When sanguite (CuKCl3) [P21/c] is calculated with r²SCAN, the average on-site IFC (K) is 28 N/m, the average on-site IFC (Cu) is 122 N/m and the average on-site IFC (Cl) is 68 N/m.
We ran r2SCAN and HSE06 on TiCr3Mg2S8 [R-3m] and found that its highest infrared-active longitudinal optical mode frequency is 415 cm^-1.
We ran r²SCAN on RuBi6O12 [P-1] and found that its vibrational free energy F_vib at T = 50 K is 48 meV/atom, its vibrational free energy F_vib at T = 100 K is 44 meV/atom, its vibrational free energy F_vib at T = 200 K is 29 meV/atom, its vibrational free energy F_vib at T = 298 K is 5 meV/atom, its vibrational free energy F_vib at T = 600 K is -110 meV/atom and its vibrational free energy F_vib at T = 1000 K is -318 meV/atom.
When TiMnO4 [P21/c] (300 K) is calculated with r2SCAN+U, the upper cut-off frequency enclosing 50% of the integrated spectral thermal conductivity κ(ω) for 100 nm grains is 162 cm^-1 and the upper cut-off frequency enclosing 90% of the integrated spectral thermal conductivity κ(ω) for 100 nm grains is 317 cm^-1.
We ran r²SCAN on In2Zn3Te6 [R3] and found that its Kurtz–Perry effective second-harmonic generation coefficient d_KP is 52.6 pm/V, its d_max for E(2ω) ∥ E(ω) is 122 pm/V and its Miller's ratio is 0.130 pm/V.
We ran r²SCAN on Ca2PtAlO6 [P21/c] and found that its vibrational free energy F_vib at T = 50 K is 67 meV/atom, its vibrational free energy F_vib at T = 100 K is 66 meV/atom, its vibrational free energy F_vib at T = 200 K is 59 meV/atom, its vibrational free energy F_vib at T = 298 K is 44 meV/atom, its vibrational free energy F_vib at T = 600 K is -36 meV/atom and its vibrational free energy F_vib at T = 1000 K is -199 meV/atom.
We ran HSE06 with spin–orbit coupling on n-type carriers in LiCs2PO4 [Cmc21] and found that its thermopower S with 1e+18 carriers/cm³ at 900 K is -531 uV/K, its thermopower S with 1e+19 carriers/cm³ at 900 K is -335 uV/K and its thermopower S with 1e+20 carriers/cm³ at 900 K is -153 uV/K.
When ZrRu2 [P63/mmc] is calculated with r²SCAN, the electrical resistivity at 300 K is 120 μΩ cm.
We ran r²SCAN on CuY3GeS7 [P63] (300 K) and found that its frequency below which phonons contribute 50% of κ_L is 42 cm^-1 and its frequency below which phonons contribute 90% of κ_L is 92 cm^-1.
When Mg4P6N12Te [I-43m] is calculated with HSE06, the ε_∞ is 3.80, the index of refraction is 1.95, the birefringence Δn is 0.000, the R (below E_g) is 0.104 and the electronic polarizability is 34.3 Å³ per formula unit.
We ran r²SCAN on RuTbSi [Pnma] and found that its plasma frequency along the a axis is 2.0 eV, its ω_p (E ∥ b) is 3.4 eV and its plasma frequency ω_p along c is 3.0 eV.
We ran HSE06 on Rb3In(IO3)6 [P-1] and found that its ε_∞ is 3.29, its index of refraction is 1.81, its birefringence Δn is 0.083, its R (below E_g) is 0.083 and its electronic polarizability is 50.6 Å³ per formula unit.
When zinc-blende BP [F-43m] is calculated with r²SCAN, the average static dielectric constant is 8.8, the mean energy ⟨ħω⟩ of the polar phonon modes is 102 meV and the average phonon energy is 68 meV. Measurements on BP (F-43m) find a static permittivity of 11 (cubic, 298 K).
We ran r2SCAN+rVV10 and r2SCAN on HgMgTe2 [P-4m2] and found that its centre of the most intense infrared absorption band is 250 cm^-1, its integrated IR intensity (strongest peak) is 318 km/mol, its combined IR intensity of all vibrational modes is 800 km/mol and its highest infrared-active longitudinal optical mode frequency is 277 cm^-1.
We ran r2SCAN+U and HSE06 on MoV2TaO6 [R3] and found that its centre of the most intense infrared absorption band is 485 cm^-1, its integrated IR intensity (strongest peak) is 2205 km/mol, its combined IR intensity of all vibrational modes is 9001 km/mol and its highest infrared-active longitudinal optical mode frequency is 727 cm^-1.
When CdP2 [I4122] is calculated with HSE06 with spin–orbit coupling, the undoped thermopower S at 900 K with relaxation time inversely proportional to the DOS is -549 uV/K.
We ran r²SCAN on zircon-type ScPO4 [I41/amd] (at 300 K) and found that its phonon thermal conductivity in the a direction inside one 100 nm grain is 9.9 W/m-K, its intragrain lattice thermal conductivity along b for a grain size of 100 nm is 9.9 W/m-K and its lattice thermal conductivity along the c axis within a single 100 nm grain is 16 W/m-K.
We ran HSE06 on PbBiO5P [P-1] and found that its ε_∞ is 3.90, its index of refraction is 1.97, its birefringence Δn is 0.059, its R (below E_g) is 0.107 and its electronic polarizability is 14.3 Å³ per formula unit.
When AgYBaTe2Se [Cmcm] is calculated with r2SCAN+rVV10, the volume per atom is 30 Å³ per atom.
We ran r²SCAN on wurtzite-derived Mg2PN3 and found that its average energy of the polar longitudinal-optic modes is 92 meV.
When Ba5P2OS [Cmc21] is calculated with r2SCAN+rVV10 and r2SCAN, the dominant Raman mode frequency is 82 cm^-1, the area percentage of the strongest Raman peak is 14, the scattering efficiency of the strongest Raman-active phonon is 470 ×10⁻⁹ per cm per sr, the sum of the scattering efficiencies of all Raman lines is 3400 ×10⁻⁹ per cm per sr and the average electronic dielectric constant is 6.64.
When InBiS3 [P21/m] is calculated with r2SCAN and r2SCAN+rVV10, the highest infrared-active longitudinal optical mode frequency is 307 cm^-1.
When Hf6ON [R-3] is calculated with r²SCAN, the per-axis rms displacement of Hf atoms from equilibrium at 298 K is 0.061 Å, the per-axis rms displacement of O atoms from equilibrium at 298 K is 0.069 Å and the per-axis rms displacement of N atoms from equilibrium at 298 K is 0.066 Å.
We ran r²SCAN on PtMgLa2O6 [P21/c] (600 K) and found that its force from third-order IFCs as % of that from second-order IFCs at classical thermal displacements is 22, its 100 × τ_4ph⁻¹/τ_total⁻¹ for heat-carrying modes is 10 and its coherences' conductivity κ_C as a percentage of total lattice thermal conductivity is 20.
When BeIn2S4 [I-42m] is calculated with r²SCAN (remark: without LO-TO splitting), the highest-frequency Γ mode without LO–TO splitting is 533 cm^-1.
We ran PBEsol with spin–orbit coupling on YPt2B2C [I4/mmm] and found that its plasma frequency along the a axis is 4.8 eV and its plasma frequency ω_p along c is 4.7 eV.
When CuBO2 [I-42d] (600 K) is calculated with r²SCAN, the phononic part of the thermal conductivity is 3.1 W/m-K, the isotope-pure lattice thermal conductivity (LTC) is 3.1 W/m-K, the lattice thermal conductivity κ_L for 100 nm grains is 3.0 W/m-K, the phononic thermal diffusivity is 0.70 mm²/s, the C_V is 4.45 MJ/(m³ K) and the heat-capacity-weighted mean anharmonic linewidth relative to frequency (%) is 7.9.
When CdMgGe2P4 [I-4] is calculated with r²SCAN, the largest linear electro-optic coefficient is 3.99 pm/V, the maximum n³r is 117 pm/V and the maximum electro-optic figure of merit n³r/ε (ε along the field) is 9.91 pm/V.
When CdZnS2 [P-4m2] is calculated with r²SCAN (remark: signs depend on the cell's orientation), the piezo coefficient d15 is -7.7 pC/N and the piezo coefficient d31 is -2.6 pC/N.
When Al4SbAs3 [P-43m] is calculated with r²SCAN, the average static dielectric constant is 10.6, the mean energy ⟨ħω⟩ of the polar phonon modes is 47 meV and the average phonon energy is 29 meV.
When the oxygen 1s core state in trirutile-type MgBi2O6 is calculated with HSE06, the E_B referred to the valence-band maximum (VBM) is 526.34 eV.
We ran HSE06 with spin–orbit coupling on SnPtSe4 [P2/m] and found that its ratio of electrical conductivity to relaxation time along the highest-conductivity axis at 600 K without doping is 0.0052 ×10¹⁸ per Ω m s, its ratio of electrical conductivity to relaxation time along the highest-conductivity axis at 900 K without doping is 0.14 ×10¹⁸ per Ω m s, its undoped σ/τ along the second-best conducting axis at 600 K is 0.0018 ×10¹⁸ per Ω m s, its undoped σ/τ along the second-best conducting axis at 900 K is 0.052 ×10¹⁸ per Ω m s, its electrical conductivity divided by relaxation time (undoped, third-best conducting axis, 600 K) is 0.0012 ×10¹⁸ per Ω m s and its electrical conductivity divided by relaxation time (undoped, third-best conducting axis, 900 K) is 0.041 ×10¹⁸ per Ω m s.